Computed values

Formula  System  Theory  Remark  Peak cross-section of the O K-edge absorption (1st of 2 peaks) [Mb]  Peak cross-section of the O K-edge absorption (2nd of 2 peaks) [Mb]
amorphous InGaZnO_x (In/Ga/Zn molar ratio 1/3/6)  O atom (of a hydroxyl; neighbours Ga at 1.91 Å (which has 5 O), In at 2.23 Å (6 O), Zn at 2.24 Å (6 O); H at 0.994 Å; 0.99 Å from the defect) at interstitial H (charge +1; as a hydroxyl; nearest metals Ga at 2.3 Å, Zn at 2.5 Å, In at 2.6 Å, In at 2.9 Å and Ga at 2.9 Å), 1 eV broadening applied, energy calibrant: measured ZnO peak  LAK with a full core hole on r2SCAN geometries  not checked against measurements; a learned potential made the glass  1.07  1.34